intermetallic Nb$_{5}$VAl$_{2}$ in I4/mmm by PET-OMat-S (machine-learned potential) => transverse speed of sound in a polycrystal 2.658 km/s, elastic Debye temperature 345.2 K
Na$_{2}$TlBiIBr$_{5}$ in P1 by r2SCAN => mean distance from Br to its 4 nearest neighbours 3.064 Å
In$_{2}$AlP$_{2}$As in P3m1, -4.5% biaxial strain in the (0001) plane by PET-MAD-S 1.6 (machine-learned potential) => volume 23.2 Å³ per atom
intermetallic ScMnPt$_{2}$ in I4/mmm by HSE06 => theoretical band gap 0.00 eV
intermetallic Zr$_{3}$Rh$_{2}$AuAl$_{3}$ in P-62m by PET-MAD-S 1.6 (machine-learned potential) (remark: without LO-TO splitting) => highest zone-center phonon 328 cm⁻¹
intermetallic Y$_{3}$Ni$_{2}$Au in P4/mmm, on the lattice of Y3Ni2Cu by r2SCAN => density of states within about 0.2 eV of the Fermi level 0.677 states/eV per atom
Ti3MoSi2 in Fmm2 by vdW-DF3-opt2 => theoretical band gap 0.00 eV
intermetallic Sc$_{4}$TiVNi$_{6}$ in C2/m, at 15 GPa by HSE06 => lowest optical phonon at the zone centre (negative if imaginary) 51.24 cm⁻¹
Mg$_{2}$Cd$_{3}$S$_{5}$ (magnesium cadmium sulfide) in Imm2 by r2SCAN => theoretical band gap 2.19 eV
GdAuF6 in R-3 by PBEsol (remark: doubtful: the cells may be in different spin or electronic states, so their differences needn't come from the stated change; without LO-TO splitting) => highest zone-center phonon 538 cm⁻¹
intermetallic Hf$_{2}$WAl$_{3}$ in R-3m by SevenNet-l3i5 (machine-learned potential) => bulk modulus 110 GPa
CdScAlSe$_{3}$Te in P1 by r2SCAN => theoretical band gap 1.84 eV
Ba4AsCl5 in Immm by mTASK => electron effective mass 0.58 electron masses
Ba$_{2}$Ag$_{2}$S$_{3}$O in Fmmm by r2SCAN => density of states within about 0.4 eV of the Fermi level 0.326 states/eV per atom, highest zone-centre vibration of the computed cell 372.8 cm⁻¹
RbKPdBr4 in Pmmm, +3.38% shear strain between [001] and [100] by r2SCAN => lowest optical phonon at the zone centre (negative if imaginary) 47.58 cm⁻¹, mean electronic relative permittivity 2.895, long-wavelength refractive index (mean over directions) 1.702
RbK2CuSe2 in I4/mmm by SCAN+rVV10 => median energy of the optical transitions 5.480 eV
Ti in P6/mmm by GFN1-xTB (tight binding) => lowest optical phonon at the zone centre (negative if imaginary) -48.76 cm⁻¹
La$_{2}$YO$_{3}$ (lanthanum yttrium oxide) in P-3m1 by HSE06 => density of states within about 0.2 eV of the Fermi level 0.413 states/eV per atom
intermetallic Nb$_{3}$W$_{5}$ in Pmm2 by AM05 => formation energy 0.07 eV per atom
AlSiP in P3m1 by evGW0@PBEsol => theoretical smallest direct gap 2.713 eV
BaYCuS$_{3}$ (barium yttrium copper sulfide) in Cmcm by HSE06 => volume 23.2 Å³ per atom
Ga$_{3}$Al$_{2}$As$_{4}$Sb in Cm by GFN1-xTB (tight binding) => lowest optical phonon at the zone centre (negative if imaginary) 30.72 cm⁻¹
Mn$_{2}$AuGe (manganese gold germanide) in P4/mmm by PBEsol => bulk modulus 154 GPa
Ca$_{2}$SnO$_{4}$ (calcium orthostannate) in Pbam, at 3 GPa by RS-DDH => theoretical smallest direct gap 5.609 eV; vs lab value: Ca2SnO4 (Pbam) at ambient pressure: band gap 5.05 eV